DFT results

[r²SCAN] TaCu2Au3 (P4/mmm): plasma frequency = 6.47 eV, rms Fermi velocity = 7.09 ×10⁵ m/s, resistivity times mean free path = 8.87 ×10⁻¹⁶ Ω m², lowest plasma frequency = 5.33 eV, highest plasma frequency = 6.97 eV, resistivity times mean free path along best axis = 7.68 ×10⁻¹⁶ Ω m²
[r²SCAN] YNiIn6 (P4/mmm): plasma frequency = 4.50 eV, rms Fermi velocity = 7.23 ×10⁵ m/s, resistivity times mean free path = 19.9 ×10⁻¹⁶ Ω m²
[r²SCAN] Ag2Ca3Ge4 (C2/m, monoclinic): plasma frequency = 3.25 eV, rms Fermi velocity = 4.89 ×10⁵ m/s, resistivity times mean free path = 24.1 ×10⁻¹⁶ Ω m², lowest plasma frequency = 2.04 eV, highest plasma frequency = 4.03 eV, resistivity times mean free path along best axis = 16.6 ×10⁻¹⁶ Ω m²
[r²SCAN] Au3FeTi8 (P4/mmm, tetragonal): plasma frequency = 3.15 eV, rms Fermi velocity = 3.67 ×10⁵ m/s, resistivity times mean free path = 19.8 ×10⁻¹⁶ Ω m², lowest plasma frequency = 2.09 eV, highest plasma frequency = 3.57 eV, resistivity times mean free path along best axis = 15.4 ×10⁻¹⁶ Ω m²
[r²SCAN] Tc4U2La3 (C2/m, monoclinic): plasma frequency = 2.02 eV, rms Fermi velocity = 1.98 ×10⁵ m/s, resistivity times mean free path = 26.2 ×10⁻¹⁶ Ω m², lowest plasma frequency = 1.69 eV, highest plasma frequency = 2.37 eV, resistivity times mean free path along best axis = 20.0 ×10⁻¹⁶ Ω m²
[r²SCAN] Fe3GeC (Cmcm, orthorhombic): plasma frequency = 2.06 eV, rms Fermi velocity = 2.19 ×10⁵ m/s, resistivity times mean free path = 27.1 ×10⁻¹⁶ Ω m², lowest plasma frequency = 1.08 eV, highest plasma frequency = 2.89 eV, resistivity times mean free path along best axis = 13.8 ×10⁻¹⁶ Ω m²
[r²SCAN] Ga7Ag3 (C2/m, monoclinic): plasma frequency = 7.44 eV, rms Fermi velocity = 10.9 ×10⁵ m/s, resistivity times mean free path = 10.3 ×10⁻¹⁶ Ω m², lowest plasma frequency = 6.72 eV, highest plasma frequency = 8.25 eV, resistivity times mean free path along best axis = 8.83 ×10⁻¹⁶ Ω m²
[r²SCAN] AuGeS (Pmn21, orthorhombic): plasma frequency = 4.07 eV, rms Fermi velocity = 5.95 ×10⁵ m/s, resistivity times mean free path = 19.6 ×10⁻¹⁶ Ω m², lowest plasma frequency = 3.43 eV, highest plasma frequency = 4.73 eV, resistivity times mean free path along best axis = 14.9 ×10⁻¹⁶ Ω m²
[r²SCAN] TaPdPtCu (I-4m2): plasma frequency = 2.47 eV, rms Fermi velocity = 3.06 ×10⁵ m/s, resistivity times mean free path = 30.5 ×10⁻¹⁶ Ω m², lowest plasma frequency = 1.89 eV, highest plasma frequency = 2.71 eV, resistivity times mean free path along best axis = 29.0 ×10⁻¹⁶ Ω m²
[r²SCAN] Ti3V2B6 (Cmmm): plasma frequency = 4.02 eV, rms Fermi velocity = 3.75 ×10⁵ m/s, resistivity times mean free path = 12.6 ×10⁻¹⁶ Ω m², lowest plasma frequency = 3.31 eV, highest plasma frequency = 4.86 eV, resistivity times mean free path along best axis = 8.68 ×10⁻¹⁶ Ω m²
[r²SCAN] SnZnMg2 (P4/mmm, tetragonal): plasma frequency = 8.22 eV, rms Fermi velocity = 12.8 ×10⁵ m/s, resistivity times mean free path = 9.72 ×10⁻¹⁶ Ω m², lowest plasma frequency = 7.78 eV, highest plasma frequency = 8.44 eV, resistivity times mean free path along best axis = 9.48 ×10⁻¹⁶ Ω m²
[r²SCAN] La3IrAu (Pnma): plasma frequency = 1.94 eV, rms Fermi velocity = 2.07 ×10⁵ m/s, resistivity times mean free path = 29.2 ×10⁻¹⁶ Ω m², lowest plasma frequency = 1.69 eV, highest plasma frequency = 2.18 eV, resistivity times mean free path along best axis = 24.1 ×10⁻¹⁶ Ω m²
[r²SCAN] Ba3PaO6 (R-3): plasma frequency = 0.40 eV, rms Fermi velocity = 0.51 ×10⁵ m/s, resistivity times mean free path = 166 ×10⁻¹⁶ Ω m², lowest plasma frequency = 0.39 eV, highest plasma frequency = 0.40 eV, resistivity times mean free path along best axis = 160 ×10⁻¹⁶ Ω m²
[r²SCAN] Ir3Ru (I4/mmm, tetragonal): plasma frequency = 9.96 eV, rms Fermi velocity = 7.91 ×10⁵ m/s, resistivity times mean free path = 4.09 ×10⁻¹⁶ Ω m², lowest plasma frequency = 9.84 eV, highest plasma frequency = 10.02 eV, resistivity times mean free path along best axis = 4.03 ×10⁻¹⁶ Ω m²
[r2SCAN+rVV10] Bi3Ag (Imm2, orthorhombic): plasma frequency = 5.93 eV, rms Fermi velocity = 9.45 ×10⁵ m/s, resistivity times mean free path = 14.1 ×10⁻¹⁶ Ω m², lowest plasma frequency = 4.88 eV, highest plasma frequency = 7.05 eV, resistivity times mean free path along best axis = 10.3 ×10⁻¹⁶ Ω m²
[r²SCAN] NiYCa (C2/m, monoclinic): plasma frequency = 2.72 eV, rms Fermi velocity = 3.15 ×10⁵ m/s, resistivity times mean free path = 22.7 ×10⁻¹⁶ Ω m², lowest plasma frequency = 2.55 eV, highest plasma frequency = 2.87 eV, resistivity times mean free path along best axis = 21.1 ×10⁻¹⁶ Ω m²
[r2SCAN+rVV10] Ta2Ba3S7 (Cmmm, orthorhombic): plasma frequency = 3.17 eV, rms Fermi velocity = 5.91 ×10⁵ m/s, resistivity times mean free path = 30.7 ×10⁻¹⁶ Ω m², lowest plasma frequency = 1.34 eV, highest plasma frequency = 3.95 eV, resistivity times mean free path along best axis = 21.2 ×10⁻¹⁶ Ω m²
[r²SCAN] NbTi2ZrN4 (P2/m, monoclinic): plasma frequency = 6.83 eV, rms Fermi velocity = 6.76 ×10⁵ m/s, resistivity times mean free path = 7.41 ×10⁻¹⁶ Ω m², lowest plasma frequency = 6.31 eV, highest plasma frequency = 7.34 eV, resistivity times mean free path along best axis = 6.61 ×10⁻¹⁶ Ω m²
[r²SCAN] Ag3PtY4 (Pmm2, orthorhombic): plasma frequency = 3.55 eV, rms Fermi velocity = 4.15 ×10⁵ m/s, resistivity times mean free path = 17.2 ×10⁻¹⁶ Ω m², lowest plasma frequency = 2.74 eV, highest plasma frequency = 4.06 eV, resistivity times mean free path along best axis = 13.3 ×10⁻¹⁶ Ω m²
[r²SCAN] Zn2IrNi6 (C2/m, monoclinic): plasma frequency = 3.78 eV, rms Fermi velocity = 2.68 ×10⁵ m/s, resistivity times mean free path = 10.5 ×10⁻¹⁶ Ω m², lowest plasma frequency = 2.81 eV, highest plasma frequency = 4.84 eV, resistivity times mean free path along best axis = 6.23 ×10⁻¹⁶ Ω m²
[r²SCAN] Cu8ZrMg3 (P3m1, trigonal): plasma frequency = 3.70 eV, rms Fermi velocity = 3.59 ×10⁵ m/s, resistivity times mean free path = 14.1 ×10⁻¹⁶ Ω m², lowest plasma frequency = 3.18 eV, highest plasma frequency = 3.94 eV, resistivity times mean free path along best axis = 13.0 ×10⁻¹⁶ Ω m²
[r2SCAN+rVV10] Bi3P (R3m, rhombohedral): plasma frequency = 1.83 eV, rms Fermi velocity = 6.31 ×10⁵ m/s, resistivity times mean free path = 100 ×10⁻¹⁶ Ω m², lowest plasma frequency = 1.73 eV, highest plasma frequency = 1.88 eV, resistivity times mean free path along best axis = 90.9 ×10⁻¹⁶ Ω m²
[r2SCAN+rVV10] InTeSe3 (P21/m, monoclinic): plasma frequency = 1.32 eV, rms Fermi velocity = 4.31 ×10⁵ m/s, resistivity times mean free path = 125 ×10⁻¹⁶ Ω m², lowest plasma frequency = 0.25 eV, highest plasma frequency = 2.09 eV, resistivity times mean free path along best axis = 50.6 ×10⁻¹⁶ Ω m²
[r2SCAN+rVV10] Sr3La3ScSe8 (R-3m): plasma frequency = 2.72 eV, rms Fermi velocity = 5.12 ×10⁵ m/s, resistivity times mean free path = 34.5 ×10⁻¹⁶ Ω m², lowest plasma frequency = 2.63 eV, highest plasma frequency = 2.76 eV, resistivity times mean free path along best axis = 34.0 ×10⁻¹⁶ Ω m²